DFT results

Compound	System	Functional	Remark	log10 of the site-normalised net rate (s⁻¹) at 150 °C, parallel reactions not considered	log10 of the site-normalised net rate (s⁻¹) at 250 °C, parallel reactions not considered	log10 of the site-normalised net rate (s⁻¹) at 350 °C, parallel reactions not considered	log10 of the site-normalised net rate (s⁻¹) at 450 °C, parallel reactions not considered
methylated a-SiO2 representing SiOCH, with surface densities of 2.8 nm⁻² for Si-CH3 and 1.4 nm⁻² for OH	reaction CF3COOH → O2CCF3* + H* (opening one of the surface's Si-O bonds), 1.45 nm² supercell, gas pressure 10 Pa	transition-state theory on ωB97M-V//r2SCAN+rVV10	r2SCAN+rVV10 missed its lab check on sticking probabilities; one patch of a glass that a learned potential made; the product can fall back, so it assumes a further step that takes 1 s; the slab may have a lower form; with estimated vibrations	-16.4	-16.0	-15.7	-15.5